Zr5Fe4Ag (P4/mmm) by r2SCAN meta-GGA → absorption of a small sphere in water (400 to 700 nm) 13 μm²/μm³, absorption of a small sphere in water (700 to 1350 nm) 5.1 μm²/μm³
Sr2Pd4Zn3In (P-4m2) by r2SCAN meta-GGA → absorption of a small sphere in water (400 to 700 nm) 30 μm²/μm³, absorption of a small sphere in water (700 to 1350 nm) 4.5 μm²/μm³